Calculated properties

1. orthorhombic Ag1 Zn4 (space group No. 71), (001)-oriented surface, 20.4 Å film: DFT (PBEsol) γ_surf 1.33 J m-2
2. rhombohedral Co1 Ni3 (space group No. 166), (11-20)-oriented surface, 3.7 Å film: r2SCAN meta-GGA average DOS within approximately ±0.2 eV of the Fermi level 0.998 states/eV per atom, spin polarization ratio near the Fermi energy -70.53 %, largest single-site spin moment (m_max) 2.093 μB